ThTeF2 in Pmmn, gap: HSE06, wavelength: 500, thickness: 500 by r2SCAN+D4 -> theoretical Kane parameter E_p for the transition across the lowest direct bandgap 0.00 eV
C11H9O10 in P-3, gap: G0W0, wavelength: 589, thickness: 500 by r2SCAN -> theoretical Kane parameter E_p for the transition across the lowest direct bandgap 0.00 eV
Ruddlesden-Popper SrLa2Al2O7 in I4/mmm, gap: HSE06, wavelength: 589, thickness: 500 by r2SCAN -> theoretical Kane parameter E_p for the transition across the lowest direct bandgap 0.21 eV
TaS2Cl2 in C2/m, gap: HSE06, wavelength: 589, thickness: 500 by r2SCAN+rVV10 -> theoretical Kane parameter E_p for the transition across the lowest direct bandgap 0.04 eV
MgCd3Cl8 in R-3m, gap: HSE06, wavelength: 589, thickness: 500 by r2SCAN+rVV10 -> theoretical Kane parameter E_p for the transition across the lowest direct bandgap 0.00 eV
LiCd7PdRh15O32 in Cm, gap: HSE06, wavelength: 589, thickness: 500 by r2SCAN -> theoretical Kane parameter E_p for the transition across the lowest direct bandgap 0.00 eV